H-terminated Ge(110) (apart from the reaction site), band of the rock of GeH3 bonded to Ge (2 modes per cell) at the reacting site after the step GeH4(g) → GeH3* + H* (at two bonded surface atoms (bare Ge and bare Ge)), supercell cross-section 1.4 nm² / r²SCAN+rVV10 (remark: not checked against measurements; the product may have lower forms) / infrared intensity (per cell, field normal to the surface) 1.8 km/mol
hydroxylated (101) face of α-cristobalite SiO2 with 4.9 OH nm⁻² present as single silanols, band of the bend of OH bonded to Si (mixed with the Si-O stretch of OH bonded to Si; motion of the slab's own bonds; 2 modes per cell) at the reacting site after the step O-HfI3* + H → O-HfI2* + HI (earlier: HfI4 binds at O-H and loses I as HI), supercell cross-section 1.6 nm² / rev-vdW-DF2 (remark: not checked against measurements; the product may have lower forms) / infrared intensity (per cell, field normal to the surface) 53 km/mol
zinc-blende ZnS(110), with one H2S for each top Zn, a third of them split into SH and H, band of the free S-H stretch of hydrogen-bonded SH2 bonded to Zn (one mode per cell) at the reacting site before the step S-H* + HfCl4 → S-HfCl3* + HCl, 1.2 nm² cell / DFT-PBEsol (remark: not checked against measurements; rough, from few k-points) / infrared intensity (per cell, summed over both in-plane directions) 17 km/mol
GaN(10-10), with one NH2 on each top Ga and one H on each top N, band of the scissor of NH2 bonded to Ga (2 modes per cell) at the reacting site before the step N-H* + SiMe3(NMe2) → N-SiMe3* + HNMe2, 1.0 nm² cell / DFT-PBEsol (remark: not checked against measurements) / infrared intensity (per cell, field normal to the surface) 18 km/mol
amorphous InGaZnO4 surface model (OH coverage = 6.9 nm⁻²), band of the twist of SiH2 bonded to two O (mixed with the bend of OH bonded to two Zn; one mode per cell) at the reacting site after the step O-H* + O-SiH2(NEt2)* → (O)2SiH2* + HNEt2 (earlier: SiH2(NEt2)2 binds at O-H and loses NEt2 as HNEt2), supercell cross-section 1.2 nm² / rev-vdW-DF2 (remark: not checked against measurements; one small patch, and a learned potential made the glass; the product may have lower forms) / infrared intensity (per cell, field normal to the surface) 0.2 km/mol
bare Al(111), band of the rock of CH3 bonded to Si (the highest in wavenumber of 3 such; 3 modes per cell) at the reacting site before the step SiMe3* → SiMe2* + Me* (earlier: SiMe3(NMe2) dissociates at its bond to NMe2), 1.1 nm² cell / rev-vdW-DF2 (remark: not checked against measurements) / infrared intensity (per cell, field normal to the surface) 71 km/mol
Si3N4 (amorphous, surface NH2: 4.3 nm⁻², surface NH: 4.3 nm⁻²), band of the antisymmetric Hf-Cl stretch of Cl bonded to Hf (mixed with the Hf-N stretch of NH2 bonded to Hf and Si; one mode per cell) at the reacting site after the step N-H* + HfCl4 → N-HfCl3* + HCl, supercell cross-section 1.2 nm² / DFT-PBEsol (remark: not checked against measurements; one small patch, and a learned potential made the glass; the product may have lower forms; less sure, as it couples to atoms that were held) / infrared intensity (per cell, field normal to the surface) 13 km/mol
clean (2 × 1) Si(001) surface, band of the Si-H stretch of SiH bonded to Ge and two Si (one mode per cell) at the reacting site after the step SiH2Cl2(g) → SiHCl2* + H* (at the two atoms of one dimer (bare Si and bare Ge)), supercell cross-section 2.4 nm² / r²SCAN+rVV10 (remark: not checked against measurements; the product may have lower forms) / infrared intensity (per cell, field normal to the surface) 8.4 km/mol
amorphous HfO2 with 6.7 OH per nm², band of the antisymmetric Hf-O stretch of OH bonded to two Hf (mixed with the Hf-O stretch of O bonded to two Hf; the lower in wavenumber of 2 such; 2 modes per cell) at the reacting site after the step O-HfCl3* + H2O → O-HfCl2(OH)* + HCl (earlier: HfCl4 binds at O-H and loses Cl as HCl), 1.2 nm² cell / DFT-PBEsol (remark: not checked against measurements; one small patch, and a learned potential made the glass; the product may have lower forms; less sure, as it couples to atoms that were held; rough, from few k-points) / infrared intensity (per cell, summed over both in-plane directions) 150 km/mol
adsorbate-free GaAs(110), band of the Ga-N stretch of N bonded to two C and Ga (mixed with the skeletal bend at N bonded to two C and Ga; the higher in wavenumber of 2 such; one mode per cell) at the reacting site after the step SiMe3(NMe2) → SiMe3* + NMe2*, supercell cross-section 1.4 nm² / DFT-PBEsol (remark: not checked against measurements; the product may have lower forms) / infrared intensity (per cell, field normal to the surface) 2.4 km/mol
clean Mo(110) surface, band of the rock of CH2 bonded to C and three Mo (one mode per cell) at the reacting site before the step Et* → CH2=CH2* + H* (earlier: Et is adsorbed alone), supercell cross-section 1.1 nm² / r²SCAN+rVV10 (remark: not checked against measurements) / infrared intensity (per cell, field normal to the surface) 0.0 km/mol
bare Ir(111), band of the antisymmetric C-H stretch of CH2 bonded to C and Ir (one mode per cell) at the reacting site after the step Pt(MeCp)Me3 → C9H15Pt* + H* (Pt(MeCp)Me3 dissociates at a C-H bond of the ring's methyl), 1.0 nm² cell / rev-vdW-DF2 (remark: not checked against measurements; the product may have lower forms) / infrared intensity (per cell, field normal to the surface) 0.1 km/mol
bare Ru(0001), band of the antisymmetric deformation of CH3 bonded to Si (the lower in wavenumber of 2 such; one mode per cell) at the reacting site after the step SiMe3* → SiMe2* + Me* (earlier: SiMe3(NMe2) dissociates at its bond to NMe2), 1.0 nm² cell / DFT-PBEsol (remark: not checked against measurements; the product may have lower forms) / infrared intensity (per cell, field normal to the surface) 0.4 km/mol
(10-10) face of AlN whose topmost Al atoms each carry one NH2 and whose topmost N atoms each carry one H, band of the bend of NH bonded to three Al (the highest in wavenumber of 3 such; one mode per cell) at the reacting site after the step N-H* + N-Hf(NH2)3* → (N)2Hf(NH2)2* + NH3 (earlier: HfCl4 binds at N-H and loses Cl as HCl, then NH3 replaces the grafted group's Cl with NH2, releasing HCl (three times)), supercell cross-section 0.9 nm² / rev-vdW-DF2 (remark: not checked against measurements; the product may have lower forms) / infrared intensity (per cell, field normal to the surface) 0.0 km/mol
hydroxylated monoclinic ZrO2(001), with 7.5 bridging OH per nm², band of the bend of OH bonded to Hf and two Zr (the lower in wavenumber of 2 such; one mode per cell) at the reacting site after the step O-H* + HfCl4 → O-HfCl3* + HCl, 1.1 nm² cell / r²SCAN+rVV10 (remark: not checked against measurements; the product may have lower forms; less sure, as it couples to atoms that were held) / infrared intensity (per cell, field normal to the surface) 0.0 km/mol
bare α-Al2O3(0001), band of the Hf-O stretch of O bonded to Al and Hf (mixed with the antisymmetric Al-O stretch of O bonded to three Al and Hf; Al-O stretch of O bonded to three Al and Hf; one mode per cell) at the reacting site after the step HfCl3* → HfCl2* + Cl* (earlier: HfCl4 dissociates at its bond to Cl), 1.4 nm² cell / r²SCAN+rVV10 (remark: not checked against measurements; other bonds also changed, which the equation doesn't show; the product may have lower forms; less sure, as it couples to atoms that were held) / infrared intensity (per cell, field normal to the surface) 51 km/mol